Calculated properties

| Compound | Symmetry | Case | Theory | DOS near E_F (about ±0.4 eV) [states/eV per atom] | Strain energy E_s [meV per atom] | σ (uniaxial, tension positive) [GPa] |
|---|---|---|---|---|---|---|
| ordered NbS₀.₇₅Se₁.₂₅ | P3m1 | +2.4% [1-100] uniaxial strain, lateral dimensions fixed | HSE06+D3(BJ) | 0.612 | 6.512 | 4.203 |